HSE06 predicts that monoclinic MnGeSe$_4$ [C2/m] (ferromagnetic configuration) has a computed E$_g$ of 0.00 eV.
r²SCAN gives hexagonal AlZn$_2$Ni [P6$_3$/mmc] a computed E$_g$ of 0.00 eV.
HISS predicts that TaMo3Se6Te2 [Cm] (+2% uniaxial strain along [100], other dimensions held) has a computed E$_g$ of 0.00 eV.
HSEsol gives rhombohedral COS (carbonyl sulfide) [R3m] (2 GPa) a computed E$_g$ of 5.70 eV.